intermetallic Nb6Ru5Pt [C2/m] by r²SCAN → g(EF) 0.72 per eV per atom
intermetallic Sc2Zn3Ga [Fmmm] by r²SCAN → g(EF) 0.51 per eV per atom
intermetallic Ni5Zn2Ga [I4/mmm] by r²SCAN → g(EF) 0.54 per eV per atom
intermetallic Sr2Ag3ZnGa4 [P-4m2] by r²SCAN → g(EF) 0.42 per eV per atom
intermetallic MnCoRuGa [F-43m] by r²SCAN → g(EF) 0.43 per eV per atom
Sr2IrAgN (strontium iridium silver nitride) [P4/mmm] by r²SCAN → g(EF) 0.37 per eV per atom
MnInCrSe3 (manganese indium chromium selenide) [Cmcm] by r²SCAN → g(EF) 0.18 per eV per atom
Bi2CuSnS5 [Cmc21] by r²SCAN → g(EF) 0.34 per eV per atom
Sr3Ca3Ru4O14 [P1] by r²SCAN → g(EF) 0.19 per eV per atom
Zr5CAs3 [P63/mcm] by r²SCAN → g(EF) 0.56 per eV per atom
intermetallic La3Mg2Co2 [C2/m] by r²SCAN → g(EF) 0.76 per eV per atom
SrZrSb [P4/nmm] by r2SCAN+rVV10 → g(EF) 0.33 per eV per atom
intermetallic BaYZn4 [P6/mmm] by r²SCAN → g(EF) 0.67 per eV per atom
intermetallic CrMnPt6 [P-6m2] by r²SCAN → g(EF) 1.08 per eV per atom
intermetallic Mg2NiRh [Fm-3m] by r²SCAN → g(EF) 0.43 per eV per atom
intermetallic Ni5Ir3 [Cmmm] by r²SCAN → g(EF) 1.30 per eV per atom